{"compound": "AgP3O9", "space_group": "C2221", "method": "r2SCAN meta-GGA", "average volume of silver atoms by Bader partitioning [Å^3]": 13.9, "average volume of phosphorus atoms by Bader partitioning [Å^3]": 2.9, "average volume of oxygen atoms by Bader partitioning [Å^3]": 15.2}
{"compound": "Mg8CaBa3", "space_group": "R3m", "method": "r2SCAN meta-GGA", "mean net atomic charge of Ba from Bader analysis [e]": 0.91, "mean net atomic charge of Ca from Bader analysis [e]": 1.25, "mean net atomic charge of Mg from Bader analysis [e]": -0.50}
{"compound": "Ir3Co5", "space_group": "C2/c", "method": "r2SCAN meta-GGA", "shortest Co–Co distance [Å]": 2.52, "shortest Co–Ir bond length [Å]": 2.53, "shortest Ir–Ir distance [Å]": 2.56}
{"compound": "PdCs2Cl2F4", "space_group": "I4/mmm", "method": "r2SCAN meta-GGA", "Cl quadrupolar coupling magnitude [MHz]": 53.0, "highest Cl NQR frequency [MHz]": 26.5, "V_zz(F) [×10²¹ V/m²]": 21.3, "EFG asymmetry parameter η at the F site": 0.06}
{"compound": "GaCo5Y5", "space_group": "Cmcm", "method": "r2SCAN meta-GGA", "worst-axis resistivity scaling figure of merit ρ_0 × λ [×10⁻¹⁶ Ω m²]": 94.2}
{"compound": "LaMg2Sn", "space_group": "P4/mmm", "method": "r2SCAN meta-GGA", "DOS at the Fermi level (SOC included) [per eV per atom]": 0.42}
{"compound": "In2RuNiLa6", "space_group": "R-3", "method": "r2SCAN meta-GGA", "bulk modulus [GPa]": 46}
{"compound": "La5CaSe6", "space_group": "C2/m", "method": "r²SCAN+rVV10", "elastic modulus c46 [GPa]": 27.8}
{"compound": "pyrite-type OsO2", "method": "r2SCAN meta-GGA", "shear modulus G [GPa]": 170, "Young's modulus E [GPa]": 438, "Poisson's ratio (μ)": 0.29, "crystallographic density D_x [g/cm^3]": 12.7, "bulk modulus B [GPa]": 341, "universal anisotropic index": 0.14, "experimental value": "OsO2 (P42/mnm): density 11.37 g/cm³ (294.55 K, brown form)"}
{"compound": "Ga6Co6Zr", "space_group": "Immm", "method": "r2SCAN meta-GGA", "enthalpy of formation [eV/atom]": -0.29}
{"compound": "V4ZnMgO10", "space_group": "Amm2", "method": "r²SCAN+U", "E(VB) − E(VB−1) in the spin channel of the valence-band maximum [eV]": 0.07}
{"compound": "AgSbSBr2", "space_group": "Cmcm", "method": "r²SCAN+rVV10", "V_zz(S) [×10²¹ V/m²]": -11.4, "EFG asymmetry parameter η at the S site": 0.44, "S quadrupolar coupling magnitude [MHz]": 19.2, "highest S NQR frequency [MHz]": 9.88, "V_zz(Br) [×10²¹ V/m²]": 18.5, "EFG asymmetry parameter η at the Br site": 0.65}
{"compound": "Al4Au4Pd3", "space_group": "Immm", "method": "r2SCAN meta-GGA", "abs. cross section per particle volume (small sphere in water, 400–700 nm) [μm²/μm³]": 18, "abs. cross section per particle volume (small sphere in water, 700–1350 nm) [μm²/μm³]": 5.2}
{"compound": "Bi2AcRb3S6", "space_group": "C2/m", "method": "r²SCAN + spin-orbit coupling", "spin-orbit-induced spin splitting in the valence band [meV]": 0.00, "k-linear spin-splitting coefficient of the valence band [eV Å]": 0.00, "conduction-band spin splitting [meV]": 0.00, "conduction-band spin-splitting constant α [eV Å]": 0.00}
{"compound": "Np2NaCs3O9", "space_group": "P-3m1", "method": "r2SCAN meta-GGA", "hull distance [meV atom⁻¹]": 85, "atomization energy per atom [eV/atom]": 4.93, "crystallographic density D_x [g/cm^3]": 6.52, "formation enthalpy with spin-orbit coupling [eV/atom]": -2.477}
{"compound": "Rb2ZrSe3", "space_group": "Cmcm", "method": "r²SCAN+rVV10", "hole effective mass along c [m0]": 0.26, "b-axis hole effective mass [m0]": 1.3, "effective hole mass parallel to a [m0]": 19}